Calculated properties

When the gas-phase dissociative ionization e⁻ + TaCl5(OH2) → TaCl4(OH2)⁺ + Cl + 2 e⁻ is calculated with CCSD(T)//ωB97X-D3(BJ) (remark: not checked against measurements), the reaction threshold energy from thermochemistry at 0 K is 10.47 eV.
When the formation of SiCl3* and iPr-amd* from SiCl3N(C(CH3)(NCH(CH3)2))(CH(CH3)2)* on the CoSi2(110) surface terminated by Co and Si atoms (iPr-amd: N,N'-diisopropylacetamidinate) is calculated with RPBE//rev-vdW-DF2 (remark: a lower, chelated state may have been missed; only an estimate, as no saddle converged; the reactant is unbound in this method, so this means little), the activation energy from the adsorbed reactant is 1.71 eV.
We ran r²SCAN on r²SCAN+rVV10 geometries on the adsorbed product of the step O-SiH2(NHtBu)* + O3 → O-SiH(NHtBu)(OOOH)* (earlier: SiH2(NHtBu)2 binds at O-H and loses NHtBu as tBuNH2) on (101) surface of α-cristobalite SiO2 with a single-silanol density of 4.9 nm⁻² (coverage 0.61 × 10¹⁴ cm⁻²) (remark: the product may have lower forms) and found that its ΔE_vac relative to the adsorbate-free surface is -0.18 eV.
We ran r²SCAN ΔSCF on an In atom (neighbours O at 2.05, 2.06, 2.19 and 2.45 Å; H at 1.83 Å; nearest metal In at 3.12 Å; 1.83 Å from the defect) at an O vacancy holding one H (charge +1; as H on metal; the missing O was bonded to 4 In; nearest metals In at 2.0 Å, In at 2.3 Å, In at 2.4 Å, In at 2.8 Å and In at 4.0 Å) in a-In2O3 (remark: not checked against measurements; a learned potential made the glass; without the cell's charged background, about 0.2 eV higher per unit of positive charge) and found that its In 3d core-level binding energy shift relative to the In average in the defect-free film is 0.65 eV.
When the S–F complex (S(Si)–F(i)) in c-Si (charge 0, spin 1/2, about Cs symmetry, nucleus: Si with 1 S at 2.31 Å and 3 Si at 2.33 to 2.36 Å, with the most spin, mean of 2 alike) is calculated with hybrid DFT (HSE06) (remark: probably depends on the cell's size; sensitive to the k-mesh; the isotropic part lacks core polarization), the isotropic hyperfine constant a(²⁹Si) is -7.82 MHz and the b(²⁹Si) (A∥ = a + 2b) is -6.41 MHz.
We ran ωB97M-V//r²SCAN+rVV10 on the etch step (*GeH)(*Si)2Si(OH) + H2O(g) → (*GeH)(*Si)Si(OH)2 + *SiH (H2O breaking the Si-Si back bond) on OH/H-terminated Si0.5Ge0.5(100) (OH on dimer Si, H on dimer Ge, on alternate sides of the row) (one Si whose initial neighbour distances are O 1.66, Si 2.35, Si 2.37, Ge 2.47 Å, in a 1.22 nm² cell) (remark: r2SCAN+rVV10 missed its lab check on barriers; one random arrangement of the alloy) and found that its intrinsic barrier from the adsorbed state is 1.70 eV, its energy of the TS referenced to the separated reactants is 1.08 eV and its energy barrier for the back reaction is 1.74 eV.
We ran RPBE on the Cu/O/Cu sandwich with fcc (111) leads and an O coverage of 15.1 atoms/nm² (stack given from the bottom upwards, close-packed rows parallel, two leads in alignment) (remark: the same calculation in r2SCAN missed its lab check; an idealized interface; the parted faces rebuild; a small or negative work is unsure) and found that its W_sep at the weakest cut is -0.14 J/m².
When carbon adatom on the (100) surface of iridium is calculated with rev-vdW-DF2, the q_ads (Bader) is -0.57 e, the work function change upon adsorption at one adsorbate per 1.19 nm² is 0.02 eV and the highest harmonic vibrational frequency of the adsorbate is 477 1/cm.